DFT results

BPSG (Si28B6P4O75 model, Si:B:P = 14:3:2), one Kr atom, one simulation cell's bottleneck, Si7B1O8 ring, centered 1.66 Å from the closest atom of the pristine glass, closest contact Kr···B = 2.58 Å by r2SCAN+rVV10 (remark: the glass is a bond-switching model) -> hop length 4.5 Å, max. net displacement of a matrix atom in the diffusion jump 1.5 Å, saddle-point energy of that single hop relative to its higher-energy endpoint (lower-precision settings) 0.30 eV, single-hop migration barrier from the deeper site (coarser settings) 1.89 eV
the reaction chd* → cyclo[CH2CHCHCHCHCH]* + H* on Al-terminated Al3Ti(110), chd: 1,3-cyclohexadiene by harmonic transition-state theory on RPBE//rev-vdW-DF2 (remark: the reactant is unbound in this method, so this means little) -> 200 °C forward rate constant, log10(k/s⁻¹) 3.5, 300 °C forward rate constant, log10(k/s⁻¹) 5.1, 400 °C forward rate constant, log10(k/s⁻¹) 6.3
rock-salt MgO with 2 Be for Mg in 16 formula units, one quasi-random cell, (001) film clamped to the lattice of NbN, space group P1, pseudocubic axes a ≤ b by PBEsol on r2SCAN+rVV10 geometries (remark: not checked against measurements) -> mean Born dynamical charge of beryllium in the a direction 1.81 e, average Born effective charge of Be along the b axis 1.80 e, average Born effective charge of Be along the c axis 1.88 e, mean Born dynamical charge of magnesium in the a direction 2.01 e, average Born effective charge of Mg along the b axis 2.00 e, average Born effective charge of Mg along the c axis 1.94 e
O-substituted TiN(100) (5.6 N per nm² replaced, starting from the bare surface), reaction N(surface) + H2O(g) + 1/2 H2(g) → O(surface) + NH3(g), 0.71 nm² slab cell by rev-vdW-DF2//r2SCAN+rVV10 (remark: not checked against measurements) -> cumulative average reaction energy up to this coverage, starting from zero -0.43 eV, mean energy of reaction for raising the coverage from 2.8 per nm² to this value -0.35 eV
CH3C(O)OOH + GeH2F(GeH3) reaction yielding CH3COOH + GeH2F(OGeH3) in water, 1 M in pure H2O, no dissociation, no explicit solvent waters by PBE0-D3(BJ)/SMD//B3LYP-D4 (remark: checked against only a few measurements) -> free-energy change ΔG from reactants to products at 25 °C -352.0 kJ mol⁻¹
gas-phase dissociative electron attachment e⁻ + MeCpH → C6H7 (SMILES [CH2]C1=CC=CC1) + H⁻, parent molecule: 1-methylcyclopentadiene by r2SCAN-D4//ωB97X-D3(BJ) (remark: not checked against measurements) -> thermodynamic threshold (T = 0 K) 2.49 eV
gas-phase dissociation SiCpCl3⁻ → SiCpCl2⁻ + Cl by ωB97M-V//ωB97X-D3(BJ) (remark: not checked against measurements) -> E_diss at 0 K 2.48 eV
Ga–N bond cleavage in Ga(OH)2(H2O)-NHGa(OH)2(H2O) (GaN cluster model) by HO2⁻ in aqueous solution with the anion's O–O bond left intact, 3 additional explicit H₂O, etchant at 1 mol L⁻¹, path starting with binding of the new group at the metal center by LC-ωPBE-D3(BJ)/SMD//B3LYP-D4 (remark: this method missed its lab check; includes the metal's uptake of water; the metal may hold too few waters; forms with a further bridge, which can be much lower, were left out) -> ΔG of the reactant complex vs. separated reactants (25 °C) -52.7 kJ mol⁻¹, ΔG‡(TS1) vs. separated reactants (Ga–O formation + H transfer, 25 °C) -7.4 kJ mol⁻¹, relative free energy of the pre-cleavage intermediate carrying a new non-aqua ligand on the metal (25 °C, sum of isolated reactants set to zero) -43.2 kJ mol⁻¹, G(TS2) − G(separated reactants) for the Ga–N bond-breaking step at 25 °C 27.7 kJ mol⁻¹, product-complex free energy at 25 °C, referenced to the free reactants -53.2 kJ mol⁻¹
post-reaction complex of the silylation TiF4 + SiH2Cl2 → Ti(SiHCl2)F3 + HF in the gas phase, 2S+1 = 1 by r2SCAN-D4//ωB97X-D3(BJ) (remark: not checked against measurements) -> relative enthalpy ΔH at 298 K (isolated reactants taken as zero) 159.7 kJ mol⁻¹
Zr2NiAs2 in P63/mmc, geometry optimized at the r²SCAN level by HSE06 + Boltzmann transport with a constant mean free path (remark: not checked against measurements) -> orbital magnetoresistance with the field perpendicular to the current (three-axis average, field × mean free path = 100 T nm) 3.5 %, orbital magnetoresistance with the field perpendicular to the current (three-axis average, field × mean free path = 1000 T nm) 120 %, longitudinal orbital MR ratio [ρ(B) − ρ(0)]/ρ(0) at Bℓ = 100 T nm, three-axis mean 1.6 %, longitudinal orbital MR ratio [ρ(B) − ρ(0)]/ρ(0) at Bℓ = 1000 T nm, three-axis mean 24 %
Mo(110) (clean surface), N atom (in C10H24MoN3; bonded to C and Mo, and to 2 Mo of the surface; one of 2 alike) of reacted Mo(NtBu)2(NMe2)2 (split into C10H24MoN3 (on Mo) and C2H6N (on Mo)), adsorbate coverage of 0.65 per nm² by r2SCAN on r2SCAN+rVV10 geometries (remark: other products may be lower) -> ground-state partial charge on N from Bader analysis -1.28 e, final-state Bader charge of N, including the core-hole charge -1.21 e, screening electrons gained by the adsorbate with the core hole (Bader count, which overstates charge transfer) 0.81, highest minus lowest initial-state N 1s core-level shift (CLS) among like atoms 0.12 eV
amorphous InGaZnO4 of low density (4.75 g/cm³), In atom (bonded to 5 O; 3.13 Å from the defect) at interstitial H (charge -1; as a hydroxyl; nearest metals Ga at 2.3 Å, In at 2.6 Å, Zn at 3.0 Å, Ga at 3.1 Å and In at 3.1 Å) by r2SCAN (remark: such values missed their lab check, which had only other elements; a learned potential made the glass; metals trap two of the electrons, and in HSE06 such forms are almost never as stable as charge +1) -> ¹¹⁵In quadrupolar coupling constant C_Q 206 MHz, ηQ 0.75
unsupported (001) slab of rutile SnO2 (space group P42/mnm) containing 7 cation layers, clean slab by one-shot HSE06 on r2SCAN+rVV10 orbitals and geometries (remark: not checked against measurements) -> E_surf (mean of both faces) 2.08 J/m2, total energy referenced to the bulk rutile structure (space group P42/mnm) 836.5 meV per cation
A-type La2O3, C substitutional on La, charge +3, spin 1, about C1 symmetry, nucleus: La with 7 O at 2.32 to 2.70 Å, 2.7 Å from the atom with the most spin by DD-PBE0 on HSE06 geometries (remark: a lower, rearranged state exists; not fully relaxed; the isotropic part lacks core polarization) -> ¹³⁹La isotropic hyperfine coupling constant -5.44 MHz, ¹³⁹La dipolar hyperfine term A_dip (A∥ = A_iso + 2A_dip) 13.7 MHz
cubic BAs, Hf substitutional on B, charge state +1, off-center Hf, free-carrier scattering neglected, defect concentration 1×10²⁰ cm⁻³ by PBEsol (partly with r2SCAN force constants) + T-matrix and Boltzmann transport (remark: the same calculation in r2SCAN missed its lab check on dopants that give free carriers; from a small supercell, whose images affect the defect strongly) -> κL (300 K, defect mass perturbation only) 121 W/m-K, lattice thermal conductivity at 300 K with defect scattering from force-constant changes only 112 W/m-K
slab model of the tetragonal HfO2 (001) surface (P42/nmc, free-standing, 6 cation layers), 3.6 × 3.6 × 5.2 Å cell setting, +3% equibiaxial strain, adsorbate-free, no symmetry breaking allowed by HSE06 on r2SCAN+rVV10 geometries (remark: not checked against measurements; keeps its phase only while its symmetry is held; the k-mesh can miss a band edge) -> mean ionization potential (IP) of the top and bottom surfaces 8.01 eV, depth of the conduction band minimum below the vacuum level, averaged over both faces 2.92 eV, computed E_gap (counting any surface states) 5.08 eV